Simulation summary

Calculations on silicon carbide (space group P6$_{3}$mc, No. 186) (4H, relaxed (pure) shear in the (11-22)[-1-123] system) with DFT (r2SCAN) (remark: this method missed its lab check) yield a theoretical shear strength at the first true-stress peak of 35.5 GPa and a normalized ideal shear strength τ$_{max}$/G of 0.186.

Calculations on indium phosphide (space group F-43m, No. 216) (sheared along [001] on (110), cell otherwise free to relax) with RPBE (remark: the same calculation in r2SCAN missed its lab check) yield a theoretical shear strength at the first true-stress peak of 9.81 GPa.

Calculations on an ordered alloy with arsenic at a site fraction x = 1/8 on the nitrogen sublattice of aluminum nitride (space group P6$_{3}$mc, No. 186) (B4 parent lattice, cell formula Al$_{8}$N$_{7}$As, cell symmetry P3m1, total charge 0, shear plane (10-10), shear direction [-12-10], all other stresses zero) with DFT-PBEsol (remark: not checked against measurements; earlier instabilities weren't tested) yield a theoretical shear strength at the first true-stress peak of 11.4 GPa, an engineering shear strain at peak shear stress of 26.2 % and a change in ideal shear strength relative to the pure host of -32.4 %.

With DFT (r2SCAN), we obtain for an ordered alloy with aluminum at a site fraction x = 1/4 on the gallium sublattice of gallium arsenide (space group F-43m, No. 216) (Ga$_{3}$AlAs$_{4}$ (P-43m), uncharged cell, pure shear stress on (111) along [11-2], other stresses zero) (remark: not checked against measurements; another distortion may set in much earlier; earlier instabilities weren't tested) a theoretical shear strength at the first true-stress peak of 6.39 GPa, an engineering shear strain at peak shear stress of 42 % and a change in ideal shear strength relative to the pure host of 0.6 %.